Calculated properties

- ZrP2 (Pnma): DFT (r2SCAN) incompressibility 131 GPa
- SrZn2Ti2O7 (Imm2): DFT (r2SCAN) splitting of the top two valence bands 0.52 eV
- Y3PdAl3Si2 (P-62m): DFT (r2SCAN) elastic shear modulus 65.8 GPa, Young's modulus E 162 GPa, negative ratio of transverse to axial strain 0.23, density 4.86 g/cm³, K 99.1 GPa, universal anisotropy factor A_U 0.54
- Y6InSe3S2 (C2/m): DFT (r2SCAN) average atomic basin volume of yttrium from Bader analysis 16.3 Å3, average atomic basin volume of indium from Bader analysis 37.5 Å3, average atomic basin volume of selenium from Bader analysis 32.2 Å3, average atomic basin volume of sulfur from Bader analysis 28.4 Å3
- PrEuCuS3 (Pnma): DFT (r2SCAN) B/G ratio 1.76, longitudinal acoustic velocity 4.63 km s⁻¹, shear-wave speed c_s 2.63 km s⁻¹, average sound velocity 2.93 km s⁻¹, characteristic Debye temperature Θ 313 K, minimum lattice thermal conductivity 0.71 W/(m K)
- La2Pd6AlB (R-3m): DFT (r2SCAN) worst-axis resistivity scaling figure of merit ρ_0 × λ 30.1 ×10⁻¹⁶ Ω m²
- AuSn3 (I-42m): DFT (r2SCAN) Drude plasma frequency 4.02 eV, √⟨v_F²⟩ 6.14 ×10⁵ m/s, resistivity–mean free path product (ρλ) 20.7 ×10⁻¹⁶ Ω m², minimum plasma energy ħω_p 3.09 eV, largest principal value of ω_p 5.42 eV, resistivity scaling figure of merit ρλ for the best axis 12.5 ×10⁻¹⁶ Ω m²
- KSb2 (C2/m): r²SCAN+rVV10 volume 35.0 Å^3/atom
- YScCu2Sn2 (P3m1): DFT (r2SCAN) incompressibility 88 GPa
- Sc2Te3 (R-3m): r²SCAN+rVV10 band gap pressure coefficient -107 meV/GPa, calculated change in band gap per unit volumetric strain 3.08 eV, calculated derivative of the smallest direct gap with respect to ln V 1.27 eV, K 28.8 GPa
- PdTeO3 (P21/m): r²SCAN+rVV10 electron effective mass along an axis tilted 3 degrees from [101] 0.36 m₀, m_e* (24° from [100]) 0.76 m₀, electron mass parallel to the b-axis 2.2 m₀
- NiSiF6 (R-3): hybrid DFT (HSE06) calculated E_g^dir 6.39 eV
- K2NaVF6 (R-3m): r²SCAN+U modulus of the sodium nuclear quadrupole coupling e²Qq/h 0.084 MHz, highest Na NQR frequency 0.042 MHz, EFG V_zz (V) 8.61 ×10²¹ V/m², electric field gradient asymmetry η at the vanadium nucleus 0.00, modulus of the vanadium nuclear quadrupole coupling e²Qq/h 10.8 MHz, highest V NQR frequency 2.32 MHz
- ZrTi2Pd4As4 (Pm): DFT (r2SCAN) d_NN(Pd–As) 2.43 Å, d_NN(Ti–As) 2.64 Å, d_NN(Zr–As) 2.66 Å
- TaMnRh2 (I4/mmm): DFT (r2SCAN) enthalpy of formation -0.56 eV/atom
- Zr5Cu4Zn (P4/mmm): DFT (r2SCAN) worst-axis resistivity scaling figure of merit ρ_0 × λ 27.4 ×10⁻¹⁶ Ω m², degree of transport spin polarisation -23 %